{"formula": "interstitial As at the Σ13 (510)[001] symmetric tilt grain boundary in diamond-cubic Si", "case": "q = 0, 1 solute atom per 1.51 nm²", "xc": "hybrid DFT (HSE06)", "remark": "not checked against measurements", "segregation energy from an interstitial site in bulk Si (negative if bound) (most stable site) [eV]": -2.26}
{"formula": "RhAl (rhodium aluminide)", "sg": "Pm-3m, cubic", "case": "freestanding 1.94-nm-thick (100)-oriented thin film, 13 atomic layers thick, Al-terminated top and bottom, current in the [010] direction at 300 K, site-projected within atomic spheres", "xc": "DFT (r2SCAN)", "remark": "magnetic here, unlike the bulk, perhaps spuriously", "share of the ballistic conductance (layer 7 from the top, Al) [%]": 0.9}
{"formula": "Al2SiO5 with an amorphous structure", "case": "reaction Al-O + HF → Al-F + H-O of one molecule with one Al-O bond, at a typical 1.8 Å bond making Al–O–Al angles of 123° and 127°, target Al bonded to 4 O, leaving O to 3 Al", "xc": "rev-vdW-DF2 on r²SCAN+rVV10 geometries", "remark": "the same calculation in r2SCAN+rVV10 missed its lab check on reaction energies; a learned potential made the glass; other bonds change too; the search is unsure in glasses with a metal; the molecule falls apart with no barrier; the attacked bond doesn't fully break", "reaction energy (from the free gas and the empty glass, negative if favourable) [eV]": 0.16}
{"formula": "amorphous Ga-Zn-O with Ga:Zn = 2:1", "case": "Zn atom (with a share of the trapped electrons; neighbours O at 1.94, 1.97 and 1.99 Å; nearest metal Ga at 2.49 Å; 2.74 Å from the defect) at interstitial H (charge -1; as a hydroxyl; nearest metals Ga at 2.5 Å, Ga at 2.5 Å, Zn at 2.6 Å, Zn at 2.7 Å and Ga at 3.1 Å)", "xc": "HSE06 ΔSCF on r²SCAN geometries", "remark": "not checked against measurements; a learned potential made the glass; metals trap two of the electrons, and in HSE06 such forms are almost never as stable as charge +1; includes a lasting rearrangement of the glass; without the cell's charged background, about 0.2 eV higher per unit of positive charge", "core-level Zn 2p binding-energy shift (relative to its element's mean in the defect-free film) [eV]": 0.11}
{"formula": "melt-quenched amorphous InGaZnO4 (quench rate 270 K/ps)", "case": "H atom (of a hydroxyl; nearest O at 1.002 and 1.67 Å; its O has Ga at 1.89 Å (which has 5 O), In at 2.27 Å (6 O), Ga at 2.31 Å (5 O)) at interstitial H (charge +1; as a hydroxyl; nearest metals Ga at 2.5 Å, Ga at 2.6 Å, Ga at 2.7 Å, In at 2.8 Å and Zn at 2.8 Å)", "xc": "HSE06 on r²SCAN geometries", "remark": "such values missed their lab check, which had only other elements; a learned potential made the glass", "quadrupole coupling C_Q of ²H [MHz]": 0.188, "field-gradient asymmetry η": 0.08}
{"formula": "Si dangling bond back-bonded to three C atoms near the Al2O3/4H-SiC(0001) interface", "case": "0.8 Å into the 4H-SiC from interface 1, the Si face, (0001), of 4H-SiC against Al2O3, total charge 0, reaction: Si• + HF → Si-F + H", "xc": "DFT (r2SCAN)", "remark": "one path at one site in one model; not checked against measurements", "reaction energy (final less initial state) [eV]": 0.12}
{"formula": "bixbyite In2O3", "sg": "Ia-3", "case": "P on O's site, charge +1, C1 symmetry, local vibrational mode: the only one, mainly a stretch of O-P", "xc": "PBEsol at r²SCAN's lattice", "remark": "its lab check passed, but had no case like this", "harmonic wavenumber [cm-1]": 731}
{"formula": "oxygen vacancy near the a-HfO2/a-InGaZnO4 interface", "case": "site in the amorphous InGaZnO4 film, 4.0 Å off interface 1, CN = 3 (Ga)", "xc": "HISS", "remark": "one site in one model; one charge is only metastable; the glass itself may hold the carrier; includes a wider rearrangement of the stack; not converged with the cell's size; a lower structure may be missing; the same calculation in HSE06 missed its lab check", "transition level above valence band of amorphous InGaZnO4 (+2/+1) [eV]": 4.27}
{"formula": "Si–N bond cleavage by F⁻ in the silicon nitride cluster model Si(OH)3-NHSiH3 in aqueous solution", "case": "3 additional explicit water molecules, 1 M etchant, associative mechanism", "xc": "ωB97M-V/SMD//B3LYP-D4", "remark": "this method missed its lab check; in ωB97M-V/SMD it lies below a neighboring minimum, so is no barrier from that side", "Gibbs energy of the third transition state relative to the separated reactants (H transfer, 25 °C) [kJ/mol]": 59.0}
{"formula": "Al(dmap)I2 adsorbed on Al-terminated θ-CuAl2(001)", "case": "dmap: 1-dimethylamino-2-propoxide", "xc": "detailed balance with unit sticking on optB88-vdW//rev-vdW-DF2", "remark": "the same calculation in rev-vdW-DF2 missed its lab check on binding energies; some starts fell apart, so it may be short-lived", "log10 of the desorption rate constant in s⁻¹ (200 °C)": -5.0, "log10 of the desorption rate constant in s⁻¹ (300 °C)": -1.0, "log10 of the desorption rate constant in s⁻¹ (400 °C)": 1.8}
{"formula": "wurtzite gallium nitride", "case": "germanium–vacancy complex (Ge_{Ga}–Vac_{Ga}), charge -1, spin 1/2, about Cs symmetry, nucleus: N with 4 Ga at 1.94 to 1.97 Å, 2.97 Å from the atom with the most spin", "xc": "r²SCAN on HSE06 geometries", "remark": "in a test radical the isotropic part was over 25% off the all-electron value", "isotropic ¹⁴N hyperfine coupling a [MHz]": 5.12, "axial ¹⁴N hyperfine coupling b (A∥ = a + 2b) [MHz]": 2.35}
{"formula": "Mo2N", "sg": "I41/amd", "case": "free-standing 0.8 nm diameter [100] nanowire, 18 atoms per repeat, as Mo12N6", "xc": "PBEsol on rescaled r²SCAN geometries", "remark": "this method missed its lab check on elements' work functions; partly reconstructed from the ideal cut", "work function [eV]": 3.98}
{"formula": "an isolated pair of neutral V and Os atoms", "case": "lowest electronic state found, relative to the separate atoms", "xc": "scalar-relativistic CCSD(T)", "remark": "not checked against measurements", "interaction energy (0.4 Å apart) [eV]": 4421.7, "interaction energy (0.45 Å apart) [eV]": 3088.0, "interaction energy (0.5 Å apart) [eV]": 2216.4, "interaction energy (0.6 Å apart) [eV]": 1210.2, "interaction energy (0.7 Å apart) [eV]": 673.9, "interaction energy (0.8 Å apart) [eV]": 378.1}
{"formula": "clean (001) surface of silicon with 2×1 periodicity", "case": "reaction GeH4(g) → GeH3* + H* (dissociative adsorption; GeH3 goes to the C atom and H to the Si atom) at the two atoms of one dimer (bare Si and bare C), surface cell area 2.36 nm²", "xc": "transition-state theory on rev-vdW-DF2//r²SCAN+rVV10", "remark": "r2SCAN+rVV10 missed its lab check on barriers", "log10 of the rate of crossing the barrier in s⁻¹ (from the gas at 1 Torr, per free site, 400 °C)": 2.4, "log10 of the rate of crossing the barrier in s⁻¹ (from the gas at 1 Torr, per free site, 600 °C)": 2.5, "log10 of the rate of crossing the barrier in s⁻¹ (from the gas at 1 Torr, per free site, 800 °C)": 2.6, "log10 of the rate of crossing the barrier in s⁻¹ (from the gas at 1 Torr, per free site, 1000 °C)": 2.7, "log10 of the rate constant of crossing the barrier in s⁻¹ (from the adsorbed state, 400 °C)": 8.7, "log10 of the rate constant of crossing the barrier in s⁻¹ (from the adsorbed state, 600 °C)": 9.3}
{"formula": "Lu3Ir2Ge3", "sg": "Cmcm", "case": "r2SCAN structure, axes a < b < c", "xc": "r²SCAN + Boltzmann transport with a constant mean free path", "remark": "this method missed its lab check; the mean Hall coefficient's sign depends on the scattering that is assumed; the bands' parts of the mean Hall coefficient nearly cancel, so unequal scattering could change even its sign; so anisotropic that a polycrystal's value can lie far from the mean", "ordinary weak-field Hall coefficient at 295 K (negative if electron-like) (field along a) [×10⁻¹⁰ m³/C]": -7.43, "ordinary weak-field Hall coefficient at 295 K (negative if electron-like) (field along b) [×10⁻¹⁰ m³/C]": 1.14, "ordinary weak-field Hall coefficient at 295 K (negative if electron-like) (field along c) [×10⁻¹⁰ m³/C]": 1.15, "ordinary weak-field Hall coefficient at 295 K (negative if electron-like) (averaged over directions) [×10⁻¹⁰ m³/C]": -1.71}
{"formula": "SiMe2(NMe2)2 adsorbed on hydroxylated monoclinic ZrO2(-111), with 4.5 bridging OH per nm²", "case": "coverage 0.75 per nm², intact", "xc": "r²SCAN+rVV10", "remark": "a bond of the surface opens", "net Bader charge on the adsorbate [e]": 0.07, "vacuum level shift on adsorption [eV]": -0.58}
{"formula": "the transition state for diffusion of H into the Ni/Si-terminated NiSi(111) surface", "case": "axes b < a < c, the most weakly bound atom of an adsorbed layer of 10.4 H atoms/nm² (8 per cell), with the others left on the surface, between its most stable site on the surface and that up to 2.15 Å deep", "xc": "rev-vdW-DF2", "vibrational frequency of H in the fixed host (lower of two modes across the path) [cm⁻¹]": 978, "vibrational frequency of H in the fixed host (higher of two modes across the path) [cm⁻¹]": 1418}
{"formula": "dissociative electron ionisation of an isolated CoF(CO)3 molecule giving neutral Co(CO)3, F⁺ and 2 outgoing electrons", "xc": "ωB97M-V//ωB97X-D3(BJ)", "remark": "not checked against measurements; a ground state's spin is unsure", "thermochemical threshold energy at 0 K [eV]": 21.77}
{"formula": "the (33-68)[1-100] symmetric tilt grain boundary in hcp Ru", "xc": "DFT (r2SCAN)", "remark": "this method missed its lab check", "grain boundary energy [J/m²]": 2.053, "excess volume per area [Å]": 0.32}
{"formula": "reaction Al(CH3)2(Cp)* → Al(CH3)(Cp)* + CH3* on Al/Sc-terminated Al3Sc(111)", "xc": "harmonic transition-state theory on rev-vdW-DF2", "remark": "this method missed its lab check on barriers", "log10 of the forward rate constant in s⁻¹ (200 °C)": 7.6, "log10 of the forward rate constant in s⁻¹ (300 °C)": 8.4, "log10 of the forward rate constant in s⁻¹ (400 °C)": 9.0, "log10 of the backward rate constant in s⁻¹ (300 °C, per site at unit coverages)": 8.0, "log10 of the reaction probability per collision from the gas (300 °C)": 0.0}
{"formula": "amorphous mixed oxide of indium, gallium and zinc in the atomic proportions 1:4:1", "case": "Ga atom (bonded to 4 O; 3.59 Å from the defect) at interstitial H (charge -1; as H on metal; nearest metals Ga at 1.6 Å, Zn at 2.5 Å, Ga at 2.7 Å, In at 2.9 Å and In at 3.3 Å)", "xc": "DFT (r2SCAN)", "remark": "not checked against measurements; a learned potential made the glass; usually not the lowest form at this charge; without the cell's charged background, about 0.2 eV higher per unit of positive charge; with the core hole its sign may differ", "initial-state Ga 1s binding-energy shift (relative to its element's mean in the defect-free film) [eV]": -0.07, "initial-state Ga 1s binding-energy shift (relative to the same atom without the defect) [eV]": -0.09}
{"formula": "corundum (alumina)", "case": "nitrogen substitutional on oxygen (N_{O}), charge 0, spin 1/2, about C2 symmetry, nucleus: O with 4 Al at 1.85 to 1.97 Å, 2.86 Å from the atom with the most spin, mean of 2 alike", "xc": "r²SCAN on HSE06 geometries", "quadrupole coupling eQVzz/h of ¹⁷O [MHz]": 2.37, "net spin on the atom (in its Voronoi cell) [electrons]": 0.004}
{"formula": "dehydrated a-SiO2 (1.4 free OH nm⁻², strained and exposed Si)", "case": "reaction BCl3 → BCl2* + Cl* (opening one of the surface's Si-O bonds), 1.45 nm² surface unit cell", "xc": "optB88-vdW//r²SCAN+rVV10", "remark": "not checked against measurements; one patch of a glass that a learned potential made; the slab has a lower form", "reaction energy (from the separated reactants to the adsorbed products) [eV]": -1.84}
{"formula": "a-In-Ga-Zn-O (In:Ga:Zn = 2:1:2) containing an H_i defect", "case": "in charge state +1, bonded as H–O(Ga)2(Zn) with O–Ga 2.04, 2.07 Å and O–Zn 2.13 Å, next O 2.18 Å from H", "xc": "DFT (r2SCAN)", "remark": "a learned potential made the glass; this method's wavenumbers just missed their lab check", "harmonic O-H stretch wavenumber [cm-1]": 3613, "O-H bond length [Å]": 0.974, "Bader charge of H [e]": 0.60}